{"formula": "CH3Cl* → CH3* + Cl* on the Si-terminated tetragonal WSi2(112) surface", "xc": "harmonic transition-state theory on optB88-vdW//rev-vdW-DF2", "remark": "the same calculation in rev-vdW-DF2 missed its lab check on barriers", "log10 of the forward rate constant in s⁻¹ (200 °C)": 6.3, "log10 of the forward rate constant in s⁻¹ (300 °C)": 7.2, "log10 of the forward rate constant in s⁻¹ (400 °C)": 7.9, "log10 of the backward rate constant in s⁻¹ (300 °C, per site at unit coverages)": -13.6, "log10 of the reaction probability per collision from the gas (300 °C)": -4.0}
{"formula": "wurtzite-phase Al0.67Sc0.33N (0001) layer between two grounded Ti-terminated TiN (111) contacts", "case": "8 cation planes thick, ordered alloy with zigzag chains of the rarer cation, rock-salt TiN strained to fit the film, abrupt single-domain model, with 1/3 N removed for each outermost cation at its top interface, at the bottom electrode", "xc": "PBEsol with a finer k-mesh on r2SCAN+rVV10 geometries", "remark": "the same calculation in r2SCAN+rVV10 missed its lab check; the electrode is strained by up to 5.6%; a band edge may be pinned at the Fermi level; includes any change in the interface's bonding", "change in the electron barrier on polarization switching (pointing away from the electrode minus toward it) [eV]": -1.09}
{"formula": "substitutional N at the O site in a-InGaZnO with In:Ga:Zn = 1:1:2", "case": "host O site with Zn/In/Zn/In neighbours originally at 1.98/2.11/2.13/2.21 Å", "xc": "DD-PBE0", "remark": "a learned potential made the glass; not checked against measurements, and a related check on crystals missed; a single hole may be bound too weakly; one site in one model", "transition level below conduction band (+1/0) [eV]": 1.14, "transition level below conduction band (0/-1) [eV]": 1.44, "transition level above valence band (+1/0) [eV]": 2.24, "transition level above valence band (0/-1) [eV]": 1.95}
{"formula": "SiH3 adsorbed on Mo(110) with a precoverage of 2.9 (CH3)3CN nm⁻²", "case": "supercell area of 1.75 nm²", "xc": "RPBE//rev-vdW-DF2", "remark": "the same calculation in rev-vdW-DF2 missed its lab check on clean surfaces; an adsorbed state may be short-lived; the clean surface's cell may differ in width", "change in adsorption energy from the clean surface (positive if weaker) [eV]": 0.55}
{"formula": "(2×1) phase of H-covered Si(001)", "case": "reaction Si2H6(g) + H* → SiH3* + SiH4(g) (exchange with a surface group; the molecule's Si atom gives one of its own H atoms to the leaving group, and takes the surface's) at a surface Si atom, 2.36 nm² supercell", "xc": "transition-state theory on rev-vdW-DF2//r2SCAN+rVV10", "remark": "not checked against measurements", "log10 of the rate of crossing the barrier in s⁻¹ (from the gas at 1 Torr, per free site, 400 °C)": -8.6, "log10 of the rate of crossing the barrier in s⁻¹ (from the gas at 1 Torr, per free site, 600 °C)": -6.0, "log10 of the rate of crossing the barrier in s⁻¹ (from the gas at 1 Torr, per free site, 800 °C)": -4.3, "log10 of the rate of crossing the barrier in s⁻¹ (from the gas at 1 Torr, per free site, 1000 °C)": -3.2, "log10 of the rate constant of crossing the barrier in s⁻¹ (from the adsorbed state, 400 °C)": -0.3, "log10 of the rate constant of crossing the barrier in s⁻¹ (from the adsorbed state, 600 °C)": 2.7}
{"formula": "first transition state in the aqueous oxidation of the Si-Si bond of Si(OH)3-SiH3 (a cluster model of silicon) by H2O2", "case": "1 further explicit water, etchant at 1 mol/L, multistep oxidation; at this point: Si-O forms and 2 H transfers", "xc": "ωB97M-V/SMD//B3LYP-D4", "Si-Si Wiberg bond order (bond to the leaving group)": 0.85, "intrinsic atomic orbital charge on the central Si [e]": 1.52, "intrinsic atomic orbital charge on the leaving Si [e]": 0.28, "Si-O Wiberg bond order (forming bond)": 0.45}
{"formula": "ZrSi2", "sg": "Cmcm", "case": "Si on Zr's site paired with one Zr vacancy", "xc": "r2SCAN + transition-state theory with r2SCAN vibrations", "remark": "this method missed its lab check on diffusion in compounds; a lower path may exist", "log10 of the defect's own diffusion coefficient in cm²/s at 300 °C (along b)": -42.0}
{"formula": "pristine rutile SnO2(110) after substitution of 2 Cl for each of 3.1 O/nm²", "case": "1.29 nm² supercell", "xc": "r2SCAN+rVV10", "remark": "sensitive to the slab's thickness", "number of broken back bonds in the cell": 0.0}
{"formula": "gaseous TaCl3(NH2)⁻", "case": "singlet, anion of: amidotrichlorotantalum", "xc": "ωB97X-D3(BJ)", "largest Cl-Ta-N angle [degrees]": 179}
{"formula": "TiN(001)/m-HfO2(010)/TiN(001) stack with 7.5 extra O atoms per nm²", "case": "Ti atom (bonded to 6 N at 2.08 to 2.14 Å; 4.4 Å into the electrode from the electrode's outer plane) in a stack", "xc": "r²SCAN", "remark": "one small model of the interface", "Bader charge of Ti (ground state) [e]": 1.86}
{"formula": "gas-phase dissociation PdCp → Pd + Cp", "xc": "CCSD(T)//ωB97X-D3(BJ)", "remark": "not checked against measurements; a structure keeps a stray imaginary mode", "bond dissociation energy at 0 K [eV]": 1.99}
{"formula": "amorphous InGaZnO4 with a low mass density of 5.24 g cm⁻³", "case": "In atom (with a share of the trapped electrons; neighbours O at 2.08, 2.16 and 2.22 Å; nearest metal In at 2.86 Å; 2.65 Å from the defect) at interstitial H (charge -1; as a hydroxyl; nearest metals Zn at 2.4 Å, In at 2.6 Å, In at 3.0 Å, Ga at 3.2 Å and Ga at 3.2 Å)", "xc": "LAK ΔSCF on r2SCAN geometries", "remark": "not checked against measurements; a learned potential made the glass; metals trap two of the electrons, and in HSE06 such forms are almost never as stable as charge +1; includes a lasting rearrangement of the glass; without the cell's charged background, about 0.2 eV higher per unit of positive charge", "core-level In 3d binding-energy shift (relative to its element's mean in the defect-free film) [eV]": 0.23}
{"formula": "the reaction Si(CH3)2* → SiCH3* + CH3* on Cu(111)", "xc": "optB88-vdW//rev-vdW-DF2", "remark": "not checked against measurements", "reaction energy (each species adsorbed separately) [eV]": 0.78}
{"formula": "oxygen atom at a regular site near the amorphous HfO2/amorphous In3GaZn2O8 interface", "case": "2.0 Å into the amorphous HfO2 from interface 1, total charge +1, reaction: O-H → H on another O, sought towards the channel's middle", "xc": "r²SCAN", "remark": "one path at one site in one model; not checked against measurements", "forward barrier [eV]": 1.14}
{"formula": "amorphous multicomponent oxide with In, Ga and Zn cations in a mole ratio of 2:1:1", "case": "Zn atom (bonded to 4 O; 3.11 Å from the defect) at an O vacancy holding one H (charge -1; as H on metal; the missing O was bonded to 1 In and 2 Ga; nearest metals Ga at 1.9 Å, In at 2.0 Å, Ga at 2.7 Å, Zn at 3.1 Å and Zn at 3.3 Å)", "xc": "LAK on r2SCAN geometries", "remark": "such values missed their lab check; a learned potential made the glass; it may ionize in a larger cell; metals trap two of the electrons, and in HSE06 such forms are almost never as stable as charge +1", "quadrupole coupling C_Q of ⁶⁷Zn [MHz]": 28.8}
{"formula": "Zr", "sg": "P63/mmc", "case": "I1 stacking fault on (0001), under 2% tensile biaxial strain in the plane", "xc": "LDA on r2SCAN geometries", "remark": "not checked against measurements", "fault energy [mJ/m²]": 160}